Simulation summary

bare amorphous InGaZnO4, surface In atom (bonded to 4 O, and to C of the adsorbate; 1.1 Å below the adsorbate-free surface's top heavy atom) beside intact adsorbed AlMe3, coverage 0.86 per nm² by HSE06 ΔSCF on r2SCAN+rVV10 geometries (remark: its lab check passed, but had no case like this; one small patch, and a learned potential made the glass; its calibration, in a metal, may not carry over; at best metastable, as a reacted form is lower) => core-level In 3d5/2 binding energy (from the vacuum level of the adsorbate-free surface, calibrated to one measured line) 450.45 eV
gas-phase dissociative ionization e⁻ + Hacac → CH3C(O)CHC(CH2)OH⁺ (rearranged) + H + 2 e⁻, parent molecule: acetylacetone (enol) by CCSD(T)//ωB97X-D3(BJ) => thermochemical threshold energy at 0 K 12.43 eV
hydrolytic cleavage of the Si-Si bond of SiH₂(OH)-SiF₃ in liquid water (cluster model for Si), pure water, 3 explicit water molecules added, via the associative pathway by ωB97M-V/SMD//B3LYP-D4 (remark: this method missed its lab check; in ωB97M-V/SMD it lies below a neighboring minimum, so is no barrier from that side) => Gibbs energy of the second transition state relative to the separated reactants (H transfer, 25 °C) 41.6 kJ/mol, Gibbs energy of the third transition state relative to the separated reactants (Si-Si breaks, 25 °C) 49.1 kJ/mol, Gibbs energy of the fourth transition state relative to the separated reactants (2 H transfers, 25 °C) 23.5 kJ/mol
gaseous cyclo[CH2CH2CH2CH2CH2CH2], 10 Pa in 100 Pa N₂ by unimolecular rate theory on ωB97M(2)//PBE0-D3(BJ) (remark: the same calculation in ωB97M-V missed its lab check on main-group rates; faster routes may be missing) => log10 of an upper bound on the total one-step unimolecular decomposition rate in s⁻¹ (100 °C) -40.2, log10 of an upper bound on the total one-step unimolecular decomposition rate in s⁻¹ (200 °C) -27.9, log10 of an upper bound on the total one-step unimolecular decomposition rate in s⁻¹ (300 °C) -19.8, log10 of an upper bound on the total one-step unimolecular decomposition rate in s⁻¹ (400 °C) -14.1, temperature at which an upper bound on the total one-step unimolecular decomposition rate reaches 0.01 s⁻¹ 800 °C
gaseous MoO2Cl2(OH2), name: aquadichlorodioxomolybdenum by ωB97M-V//ωB97X-D3(BJ) => Mo 4d share of the extra electron's orbital in the fragmented anion 60 %, Cl 3p share of the extra electron's orbital in the fragmented anion 18 %, O 2p share of the extra electron's orbital in the fragmented anion 16 %, share of the extra electron's orbital in the fragmented anion that lies outside the free atoms' occupied shells 5 %, root-mean-square radius of the extra electron's orbital in the fragmented anion 1.6 Å
beta-Ga2O3 (space group C2/m), As on O's site, charge 0, spin 1/2, on the O site with 3 Ga at a mean 1.91 Å, about Cs symmetry, nucleus: O with 4 Ga at 1.84 to 2.19 Å, 2.94 Å from the atom with the most spin by DFT-HSE06 (remark: this charge is never the stable one) => principal ¹⁷O hyperfine value (smallest in size) -16.6 MHz, principal ¹⁷O hyperfine value (middle in size) -17.1 MHz, principal ¹⁷O hyperfine value (largest in size) -30.3 MHz, core-polarization part of the isotropic ¹⁷O hyperfine coupling 3.25 MHz
unsupported (111) nanosheet comprising 5 cationic layers of orthorhombic Pca21-Hf₀.₅Zr₀.₅O₂, peroxide-forming O adatoms at a coverage of 4 per 45 Å² on each side, polar axis along [001], Hf and Zr on alternating planes by r2SCAN+rVV10 (remark: not checked against measurements) => polar displacement in the film's middle as a share of the bulk's (along the bulk's direction) 74 %, polar displacement of the cations relative to the anions in the film's middle (in-plane magnitude) 0.217 Å, polar displacement of the cations relative to the anions in the film's middle (toward the positive face) 0.061 Å
Si₂Cl₆ on H-terminated Si(110), all top-layer Si dangling bonds capped by H, molecularly adsorbed at 0.80 per nm² by r2SCAN+rVV10 => shortest nonbonded distance from adsorbate Cl to surface H 2.92 Å, largest change in Si-Si bond length on adsorption 0.029 Å, largest change in Si-Cl bond length on adsorption 0.001 Å
polar orthorhombic zirconium(IV) oxide, H replacing O (H_O), lattice site of multiplicity 4 and Wyckoff letter a, bonded to 3 Zr and 1 O, bond lengths averaging 2.23 Å by DD-RSH-CAM => distance from the H atom to its nearest neighbour, Zr (charge +1) 2.12 Å, displacement of the H atom from the lattice site (charge +1) 0.06 Å, distance from the H atom to its nearest neighbour, Zr (charge -1) 2.06 Å, displacement of the H atom from the lattice site (charge -1) 0.46 Å
gas-phase dissociation CF3CF2CH3⁻ (much stretched) → CH3CF2⁻ + CF3, parent molecule: 1,1,1,2,2-pentafluoropropane by ωB97M-V//ωB97X-D3(BJ) (remark: not checked against measurements; the ion is at best metastable) => dissociation energy at 0 K 2.49 eV
vacancy of S beside a vacancy of S across the layer in free-standing monolayer GeS (puckered) by r2SCAN+rVV10 (remark: depends on the cell's size; not checked against measurements) => formation energy when neutral (from α-S) 3.64 eV, formation energy when neutral (Ge-rich) 3.00 eV, formation energy when neutral (S-rich) 3.64 eV
Cu2O (space group Pn-3m), N on O's site next to N on O's site, charge -1, D2d symmetry, atom: one of the defect's two N, with 4 Cu as neighbours by DFT-r2SCAN (remark: a nearby empty level may soften the modes too much) => on-site force constant (stiffest axis, with all other atoms held) 21.4 eV/Å², on-site force constant (middle axis, with all other atoms held) 21.2 eV/Å², on-site force constant (softest axis, with all other atoms held) 20.9 eV/Å²
cubic boron nitride (BN) (space group F4̄3m, #216), tensile loading in the [111] direction, uniaxial stress state by DFT-PBEsol => true tensile stress (at 1% tensile strain) 9.47 GPa, true tensile stress (at 2.5% tensile strain) 22.6 GPa, true tensile stress (at 5% tensile strain) 41.2 GPa, true tensile stress (at 7.5% tensile strain) 54.8 GPa, true tensile stress (at 8.8% tensile strain) 58.9 GPa, true tensile stress (at 10% tensile strain) 61.3 GPa
gaseous InMe2(iBu), name: isobutyldimethylindium by ωB97M-V//ωB97X-D3(BJ) (remark: not checked against measurements) => vertical ionization energy 8.59 eV, adiabatic ionization energy 7.58 eV, adiabatic electron affinity 0.27 eV, anion vertical detachment energy 1.02 eV
CpH adsorbed on Si-terminated CoSi2(111) by rev-vdW-DF2 (remark: this method missed its lab check) => adsorption energy (negative if bound) -1.07 eV, formation energy (against CH4(g) and H2(g)) 4.93 eV
ligand redistribution WF₆(g) + AlI₃(g) → WF₅I(g) + AlFI₂(g) by CCSD(T)//ωB97X-D3(BJ) (remark: not checked against measurements) => reaction enthalpy at 298 K 20.4 kJ/mol
surface reaction CH₂N(CH₂)CHC* → CH₂N(CH)CHC* + H* on the Ni-terminated δ-Ni₂Si(100) surface (axes b < a < c) by harmonic transition-state theory on optB88-vdW//rev-vdW-DF2 (remark: the same calculation in rev-vdW-DF2 missed its lab check on barriers) => log10 of the forward rate constant in s⁻¹ (200 °C) 5.3, log10 of the forward rate constant in s⁻¹ (300 °C) 6.7, log10 of the forward rate constant in s⁻¹ (400 °C) 7.6, log10 of the backward rate constant in s⁻¹ (300 °C, per site at unit coverages) 10.6
cubic ruthenium monoaluminide (RuAl) (space group Pm3̄m, #221), Ag replacing Ru (Ag_Ru) by DFT-r2SCAN (remark: not checked against measurements) => solution energy (against bulk Ag and bulk Ru) 0.58 eV
SiH₃CH₃* on Si-terminated Mo₃Si(110) by rev-vdW-DF2 => zero-point energy change on adsorption 0.01 eV, net Bader charge on the adsorbate -0.31 e, work function change on adsorption (one adsorbate per 1.35 nm²) -0.20 eV, highest harmonic wavenumber of the adsorbate 3021 cm-1
tetragonal (P42/nmc) HfO2, clamped to the polar phase's (101) plane at +3% biaxial strain, in its own lowest orientation by DFT-PBEsol (remark: the same calculation in r2SCAN+rVV10 missed its lab check; the tetragonal cell is distorted, and is tetragonal only on average) => mean static permittivity (at fixed strain) 26.1, static permittivity normal to the film (at fixed strain, with its fourfold axis at about 45° to the film's normal) 23.9, lowest principal static permittivity (at fixed strain) 19.6, middle principal static permittivity (at fixed strain) 27.8, highest principal static permittivity (at fixed strain) 31.0
CCC(C)O* → CCO* + C2* on Ru(101̄1) by rev-vdW-DF2 (remark: not checked against measurements) => reaction energy (each species adsorbed separately) -0.50 eV
Ag_5/4H-SiC(0001) with each topmost Si atom capped by one H, most stable structure located, not reacted with the substrate by DFT-PBEsol (remark: the same calculation in r2SCAN+rVV10 missed its lab check; a cluster changed between flat and heaped in this method; the flat form isn't level) => binding energy per atom against isolated adatoms (positive if bound) 1.20 eV, energy to detach one atom as an isolated adatom 1.41 eV, energy per atom relative to the bulk metal 1.49 eV, binding energy per atom against free atoms (positive if bound) 1.60 eV, energy to split into adsorbed clusters of 3 and 2 atoms 1.40 eV
Sc-V co-doped m-ZrO₂ (P21/c), 6.25 cat% Sc and 6.25 cat% V, no applied stress, one SQS realization with cell contents Zr₂₈Sc₂V₂O₆₄ by r2SCAN+rVV10 => effective coordination number of Sc 6.1, mean bond length of Sc 2.134 Å, effective coordination number of Zr 6.6, mean bond length of Zr 2.133 Å, effective coordination number of V 4.3, mean bond length of V 1.822 Å
SiO₂/Si(110) interface, Si dangling bond (backed by three Si, a centre of the Pb family) near the interface, 0.9 Å into the Si from interface 1, total charge 0, reaction: Si• + NH3 → Si-NH2 + H by LC-ωPBE (remark: one path at one site in one model; the released atom ends up bonded, not free; an end point may not be fully relaxed; more than one step, with one saddle converged; the path dips below its start; not checked against measurements) => forward barrier 0.92 eV